[r2SCAN meta-GGA] Au2RhZn3Zr3 in P-62m: zinc electric field gradient (Vzz) = 1.79 ×10²¹ V/m², Zn-site field-gradient asymmetry parameter = 0.49, magnitude of the Zn quadrupole coupling constant = 5.29 MHz, highest NQR transition frequency for Zn = 1.52 MHz
[r2SCAN meta-GGA] CNbTa in Pnma: tantalum electric field gradient (Vzz) = -18.6 ×10²¹ V/m², Ta-site field-gradient asymmetry parameter = 0.55, magnitude of the Ta quadrupole coupling constant = 1427 MHz, highest NQR transition frequency for Ta = 296 MHz, niobium electric field gradient (Vzz) = -3.46 ×10²¹ V/m², Nb-site field-gradient asymmetry parameter = 0.01